Calculated properties

## a Ga dangling bond (backed by three N) near the interface of SiO2 on the polar faces of Al0.25Ga0.75N, 0.6 Å into the Al0.25Ga0.75N from interface 1, the metal face, (0001), of Al0.25Ga0.75N against SiO2, total charge 0, reaction: Ga• + H2O → Ga-OH + H
DFT-HSE06 results
remark: one path at one site in one model; the released atom ends up bonded, not free; the end is hardly a minimum; the products have a lower arrangement; not checked against measurements
energy of the final state relative to the neutral dangling bond alone and H2O in the gas: -0.24 eV